Computed values

We ran HSE06+D3(BJ) on hafnium tritelluride [P21/m] and found that its DOS within ~0.4 eV of E_F is 0.243 states/eV per atom.